Computed values

[r2SCAN] polar orthorhombic (Pca21) Hf0.5Zr0.5O2 with Ba on 6.25% of the cation sites and Nb on 12.5% of the cation sites, stress-free, one quasi-random Hf13Zr13Nb4Ba2O64 cell, single domain, axis 1 the long one and 3 along the polarization as counted from fluorite (remark: not checked against measurements): elastic stiffness constant C44 = 82 GPa, elastic stiffness constant C55 = 68 GPa, elastic stiffness constant C66 = 99 GPa
[r2SCAN] polar Pca2₁ HfO2 with anion-site C at 1.56% and charge-compensating O vacancies at 1.56% of the O sites, at zero stress, Hf32CO62 supercell without domain walls, tensor axes: 1 long axis, 3 along P (P = 0 in fluorite) (remark: not checked against measurements): elastic stiffness constant C44 = 89 GPa, elastic stiffness constant C55 = 83 GPa, elastic stiffness constant C66 = 119 GPa
[r2SCAN] Se-for-anion substituted Pca21 ZrO2, 3.12% of the anion sites, at zero stress, Zr32O62Se2 supercell without domain walls, tensor axes: 1 long axis, 3 along P (P = 0 in fluorite) (remark: not checked against measurements): elastic stiffness constant C44 = 56 GPa, elastic stiffness constant C55 = 80 GPa, elastic stiffness constant C66 = 115 GPa
[PBEsol] Sr-doped polar orthorhombic (Pca2_1) Hf0.5Zr0.5O2 with Sr on 3.12% of cation sites, compensating vacancies on 1.56% and uncompensated vacancies on 1.56% of the O sites, mechanically free, single Zr16Hf15SrO62 SQS, monodomain, long axis as 1, polarization as 3, sign of P taken from the fluorite reference (remark: not checked against measurements): elastic stiffness constant C44 = 78 GPa, elastic stiffness constant C55 = 76 GPa, elastic stiffness constant C66 = 112 GPa
[HSE06] Pca2₁ HfO2 with 6.25% La on cation sites and 3.12% H on anion sites, mechanically free, single Hf30La2O62H2 SQS, monodomain, long axis as 1, polarization as 3, sign of P taken from the fluorite reference (remark: not checked against measurements): elastic stiffness constant C44 = 96 GPa, elastic stiffness constant C55 = 82 GPa, elastic stiffness constant C66 = 121 GPa
[HSE06] polar orthorhombic (Pca21) Hf0.75Zr0.25O2 with Gd on 6.25% of the cation sites and compensating vacancies on 1.56% of the O sites, stress-free, one quasi-random Hf23Zr7Gd2O63 cell, single domain, axis 1 the long one and 3 along the polarization as counted from fluorite (remark: not checked against measurements): elastic stiffness constant C44 = 90 GPa, elastic stiffness constant C55 = 77 GPa, elastic stiffness constant C66 = 116 GPa
[PBEsol] polar orthorhombic (Pca21) Hf0.5Zr0.5O2 with S on 1.56% of the anion sites, stress-free, one quasi-random Hf16Zr16O63S cell, single domain, axis 1 the long one and 3 along the polarization as counted from fluorite (remark: not checked against measurements): elastic stiffness constant C44 = 83 GPa, elastic stiffness constant C55 = 88 GPa, elastic stiffness constant C66 = 123 GPa
[HSE06] Pca2₁ ZrO2 with 6.25% V on cation sites and 3.12% N on anion sites, mechanically free, single Zr30V2O62N2 SQS, monodomain, long axis as 1, polarization as 3, sign of P taken from the fluorite reference (remark: not checked against measurements): elastic stiffness constant C44 = 82 GPa, elastic stiffness constant C55 = 64 GPa, elastic stiffness constant C66 = 105 GPa
[HSE06] polar orthorhombic (Pca21) HfO2 with Ba on 3.12% of the cation sites and Ta on 6.25% of the cation sites, stress-free, one quasi-random Hf29Ta2BaO64 cell, single domain, axis 1 the long one and 3 along the polarization as counted from fluorite (remark: not checked against measurements): elastic stiffness constant C44 = 93 GPa, elastic stiffness constant C55 = 84 GPa, elastic stiffness constant C66 = 126 GPa
[PBEsol] polar orthorhombic HfO2 (space group 29) with cation-site Gd at 12.5% and compensating O vacancies on 3.12% of the O sublattice, biaxially strained (0%) (111) film, one Hf28Gd4O62 special quasi-random supercell, monodomain state, direction 1 the long axis and direction 3 the polar axis, with P measured from fluorite (remark: not checked against measurements): elastic stiffness constant C44 = 74 GPa, elastic stiffness constant C55 = 53 GPa, elastic stiffness constant C66 = 99 GPa
[r2SCAN] polar orthorhombic (Pca21) ZrO2 with Y on 6.25% of the cation sites and V on 6.25% of the cation sites, stress-free, one quasi-random Zr28Y2V2O64 cell, single domain, axis 1 the long one and 3 along the polarization as counted from fluorite (remark: not checked against measurements; the polar phase is strongly distorted): elastic stiffness constant C44 = 62 GPa, elastic stiffness constant C55 = 32 GPa, elastic stiffness constant C66 = 73 GPa
[HSE06] polar orthorhombic (Pca21) ZrO2 with La on 3.12% of the cation sites and V on 3.12% of the cation sites, stress-free, one quasi-random Zr30LaVO64 cell, single domain, axis 1 the long one and 3 along the polarization as counted from fluorite (remark: not checked against measurements): elastic stiffness constant C44 = 79 GPa, elastic stiffness constant C55 = 57 GPa, elastic stiffness constant C66 = 97 GPa
[HSE06] Pca2₁ HfO2 with 3.12% Al on cation sites and 1.56% H on anion sites, mechanically free, single Hf31AlO63H SQS, monodomain, long axis as 1, polarization as 3, sign of P taken from the fluorite reference (remark: not checked against measurements): elastic stiffness constant C44 = 98 GPa, elastic stiffness constant C55 = 83 GPa, elastic stiffness constant C66 = 129 GPa
[r2SCAN] polar orthorhombic (Pca21) ZrO2 with Y on 3.12% of the cation sites, Gd on 3.12% of the cation sites and compensating vacancies on 1.56% of the O sites, stress-free, one quasi-random Zr30YGdO63 cell, single domain, axis 1 the long one and 3 along the polarization as counted from fluorite (remark: not checked against measurements): elastic stiffness constant C44 = 80 GPa, elastic stiffness constant C55 = 72 GPa, elastic stiffness constant C66 = 106 GPa
[PBEsol] polar orthorhombic (Pca21) Hf0.75Zr0.25O2 with Gd on 12.5% of the cation sites and compensating vacancies on 3.12% of the O sites, stress-free, one quasi-random Hf21Zr7Gd4O62 cell, single domain, axis 1 the long one and 3 along the polarization as counted from fluorite (remark: not checked against measurements): elastic stiffness constant C44 = 72 GPa, elastic stiffness constant C55 = 57 GPa, elastic stiffness constant C66 = 96 GPa
[LDA] Mg-doped polar orthorhombic (Pca2_1) ZrO2 with Mg on 3.12% of cation sites, compensating vacancies on 1.56% and uncompensated vacancies on 1.56% of the O sites, mechanically free, single Zr31MgO62 SQS, monodomain, long axis as 1, polarization as 3, sign of P taken from the fluorite reference (remark: not checked against measurements): elastic stiffness constant C44 = 77 GPa, elastic stiffness constant C55 = 83 GPa, elastic stiffness constant C66 = 115 GPa